First-principles data

* BaPtN (barium platinum nitride) (P42/mmc), neutral Pt vacancy (V_Pt), 24-atom cell, from the pure elements: PBEsol formation energy 2.61 eV
* La2Ir intermetallic (P-3m1), (10-10) surface, 14.6 Å film: HSE06 work function 2.62 eV
* MgHg2Se3 (magnesium mercury selenide) (Imm2), (100) surface, 6.5 Å film: HSE06 calculated band gap 2.07 eV
* MgHgZn2S4 (magnesium mercury zinc sulfide) (R3m), (11-20) surface, 5.9 Å film: HSE06 mean distance to the nearest neighbour 2.334 Å, distance between the film's outermost nuclei 4.457 Å, shortest distance between two atoms 2.250 Å
* Pd4In3Al intermetallic (P4/mmm): MS-B86bl (remark: doubtful) density of states within about 0.4 eV of the Fermi level 0.308 states/eV per atom
* Cu7Zn2Ga2 intermetallic (Imm2), (010) surface, 16.2 Å film: LDA density of states within about 0.2 eV of the Fermi level 0.282 states/eV per atom
* InB4Sb5 (Cm), neutral Li interstitial (Li_i), 30-atom cell, from the pure elements: r2SCAN formation energy 0.54 eV
* ScNbFeSi2 (scandium niobium iron silicide) (C2/m): r2SCAN+rVV10 volume 15.0 Å³ per atom
* Ti2Rh6B (titanium rhodium boride) (Fm-3m), (111) surface, 18.0 Å film: r2SCAN density of states within about 0.2 eV of the Fermi level 0.729 states/eV per atom
* RuCu4Au4 (I4/mmm): PET-OMat-S (machine-learned potential) (remark: doubtful: it relaxed to a cell whose proportions differ from the given one's by over 8%) volume 15.0 Å³ per atom
* Hf6Fe5Ni intermetallic (C2/m), Os dopant on a Fe site (Os_Fe) (site 2 of 3), 1 in 10: r2SCAN lattice constant a 7.685 Å, lattice constant b 13.36 Å, lattice constant c 4.450 Å, mean distance from the doped site to its 8 nearest neighbours 2.750 Å, change in volume per atom 1.258 %
* MnGaSn intermetallic (I4/mmm), (001) surface, 6.1 Å film: PBEsol surface energy 0.96 J/m²
* hexagonal zinc metatitanate, Ag dopant on a Ti site (Ag_Ti), 1 in 8: r2SCAN substitution energy 11.55 eV
* NbMo2S2Se4 (Cm), sheet, 1 layer: HSE06+D3(BJ) (remark: doubtful: it includes the strain energy of another functional's geometry) formation energy -0.74 eV per atom
* PdCu5Zn6 intermetallic (Cmmm): PBEsol formation energy -0.17 eV per atom
* Mo2Ru3Ni intermetallic (P-6m2): PBEsol (remark: without LO-TO splitting) highest zone-center phonon 255 cm⁻¹